When the C_O–C_O complex in α-quartz O₂Si (charge -1, spin 1/2, about C1 symmetry, nucleus: Si with 3 O at 1.63 to 1.66 Å and 1 C at 1.80 Å, 2.83 Å from the atom with the most spin) is calculated with hybrid DFT (HSE06) (remark: the isotropic part lacks core polarization), the ²⁹Si A-tensor principal component of least magnitude is 20.7 MHz, the ²⁹Si principal hyperfine coupling constant (intermediate in magnitude) is 28.7 MHz and the largest-magnitude principal component of A(²⁹Si) is 29.1 MHz.
When SiF/Mo(111) (simulation cell of 1.2 nm² in the surface plane) is calculated with rev-vdW-DF2, the surface work function at 8.3 adsorbates/nm² is 6.31 eV, the Bader net charge per adsorbed species (mean) at 8.3/nm² is -0.29 e, the surface work function at 10.0 adsorbates/nm² is 6.53 eV, the Bader net charge per adsorbed species (mean) at 10.0/nm² is -0.22 e, the surface work function at 11.6 adsorbates/nm² is 6.60 eV and the Bader net charge per adsorbed species (mean) at 11.6/nm² is -0.18 e.
When hcp Ru Σ7 (213̄0)[0001] symmetrical tilt grain boundary with Ge impurity (one impurity atom per 0.61 nm²) is calculated with DFT (PBEsol) (remark: the same calculation in r2SCAN missed its lab check), the segregation energy at the most stable site, relative to a substitutional site in bulk Ru (negative = favorable segregation) is -1.27 eV.
When a Zn atom (bonded to 4 O; 3.39 Å from the defect) at interstitial H (charge -1; as H on metal; nearest metals Ga at 1.5 Å, Ga at 2.5 Å, Ga at 2.6 Å, Zn at 3.2 Å and Ga at 3.4 Å) in amorphous InGaZnO4 of low density (5.53 g/cm³) is calculated with DFT (r2SCAN) (remark: not checked against measurements; a learned potential made the glass; usually not the lowest form at this charge; includes a lasting rearrangement of the glass; without the cell's charged background, about 0.2 eV higher per unit of positive charge; with the core hole its sign may differ), the initial-state ΔBE(Zn 1s) vs. the Zn mean in the defect-free film is 0.01 eV and the ΔEB(Zn 1s, initial state) with respect to the same site in the defect-free cell is -0.01 eV.
When the etch step (*Ge)2SiF2 + F2(g) → (*Ge)SiF3 + *GeF (F2 breaking the Si-Ge back bond; once the site has reacted with 1 F2; Ge in place of three of the site's Si neighbours) on Si(100)-(2×1), with one F on each dimer atom (1.18 nm² cell) is calculated with ωB97M-V//r²SCAN+rVV10 (remark: not checked against measurements; a ligand bridges two atoms, which the equation doesn't show), the reaction energy with the separated reactants as the zero of energy is -7.12 eV.
When pyrrole adsorbed on hydroxylated monoclinic HfO2(-111), with 2.3 terminal OH and 2.3 bridging OH per nm² (undissociated, 0.76 molecules/nm²) is calculated with r²SCAN+rVV10 (remark: not checked against measurements), the adsorption energy (negative if bound) is -1.09 eV.